First-principles data

- amorphous InGaZnO4 (cooled at 3 K/ps), O atom (bonded to 2 Ga and 1 Zn; 2.56 Å from the defect) at interstitial H (charge +1; as a hydroxyl; nearest metals Ga at 2.3 Å, Ga at 2.7 Å, In at 2.8 Å, Zn at 2.9 Å and In at 3.0 Å): LAK on r2SCAN geometries (remark: such values missed their lab check; a learned potential made the glass; includes a lasting rearrangement of the glass) ¹⁷O C_Q 4.30 MHz